According to GGA-PBEsol, the (110) surface of FeIrTi2 (Fm-3m, No. 225) (6.4 Å film) has a workfunction of 4.56 eV. According to r²SCAN, the point defect As_{Ag} in chalcopyrite AgInS2 (I-42d, No. 122) (1 in 8) (remark: doubtful: a label or description may not fit the structure that was computed) has an avg. dopant–NN distance (4 neighbors) of 2.613 Å. At the rVV10+U level, the point defect Ce_{W} in scheelite-type BaO4W (1 in 4) shows a calculated largest energy gap near the Fermi level of 2.868 eV and a calculated HOMO-LUMO gap of 0.119 eV. According to GGA-PBEsol, Fe2Pd3Pt4 (C2/m, No. 12) has an average volume per atom of 14.2 Å3/atom. According to ωB97X, the point defect V_{Zn}^× (site 2 of 4) in MgO8Zn7 (C2, No. 5) (32-atom cell) (remark: doubtful: the moment doesn't fit the electron count, so bands are partly filled on this k-mesh) has a calculated largest energy gap near the Fermi level of 1.929 eV, a calculated HOMO-LUMO gap of 0.000 eV, a net spin magnetisation per cell of 1.5 μB and a maximum site-projected spin moment of 0.624 μB. According to GGA-PBEsol, the (100) surface of Ag2SrZn2 (P4/nmm, No. 129) (8.9 Å film) (remark: doubtful) has a DOS near E_F (about ±0.2 eV) of 0.465 states/eV per atom. According to r²SCAN, the (010) surface of As4B2GaIn (P1, No. 1) (3.7 Å film) has a calculated min. direct gap of 1.774 eV. At the SevenNet-0+D3(BJ) (machine-learned potential) level, BiScSe3 (Cm, No. 8) shows an average volume per atom of 25.8 Å3/atom.